First-principles data

crystal; space group; system; theory; remark; result
A15 Ta3Sn; -; point defect Cd_{Sn}, 12.5% Cd; HSEsol; -; near-Fermi-level density of states (DOS, window half-width ≈ 0.4 eV) 0.808 states/eV per atom
RhPdIn2; P4/mmm; Sn substituting for In, 1 in 16; optB88-vdW; -; near-Fermi-level density of states (DOS, window half-width ≈ 0.4 eV) 0.487 states/eV per atom
L12 Pt3In; Pm-3m; Ir substituting for Pt, 1 in 24; r2SCAN meta-GGA; -; near-Fermi-level density of states (DOS, window half-width ≈ 0.4 eV) 0.679 states/eV per atom
Y-Sc-Ni-Zn compound YSc5Ni2Zn4; C2/m; -; r2SCAN meta-GGA; -; "near-Fermi-level density of states (DOS, window half-width ≈ 0.4 eV) 0.648 states/eV per atom; isotropic shear modulus μ (Hill approximation) 43.17 GPa; Hill-averaged Young's modulus 111.2 GPa; energy relative to the composition-weighted average of Sc3NiZn2 and Y3NiZn2 in their Cmmm forms 10.40 meV per atom; ν (Hill average) 0.288; aggregate compressional wave velocity V_P 5.224 km s⁻¹"
V-Fe-Ni compound VFe2Ni; P4/mmm; -; DFT (PBEsol); doubtful; "near-Fermi-level density of states (DOS, window half-width ≈ 0.4 eV) 0.887 states/eV per atom; spin polarization near the Fermi level -31.25 %; largest on-site spin moment 1.648 Bohr magnetons"
lanthanum gold aluminum silicide (La2Au4Al3Si); P-4m2; -; HLE17; -; near-Fermi-level density of states (DOS, window half-width ≈ 0.4 eV) 0.965 states/eV per atom
Ca2Ir3O8; R-3m; -; DFT-LDA; -; near-Fermi-level density of states (DOS, window half-width ≈ 0.4 eV) 0.563 states/eV per atom
C49 TiSi2; Cmcm; point defect Mo_{Ti}, 10% Mo; r2SCAN+D3(BJ); -; near-Fermi-level density of states (DOS, window half-width ≈ 0.4 eV) 0.312 states/eV per atom
PtSTe; Pm; Se substituting for S (site 3 of 4), 1 in 16; optB88-vdW; -; near-Fermi-level density of states (DOS, window half-width ≈ 0.4 eV) 0.353 states/eV per atom
HfPd3; R-3m; -; HSE06 hybrid DFT; -; near-Fermi-level density of states (DOS, window half-width ≈ 0.4 eV) 0.172 states/eV per atom
Y-Pd-In compound Y3PdIn5; P-62m; -; DFT (PBEsol); -; near-Fermi-level density of states (DOS, window half-width ≈ 0.4 eV) 0.346 states/eV per atom
V5B2P; I4/mcm; -; HSE06 hybrid DFT; -; near-Fermi-level density of states (DOS, window half-width ≈ 0.4 eV) 0.236 states/eV per atom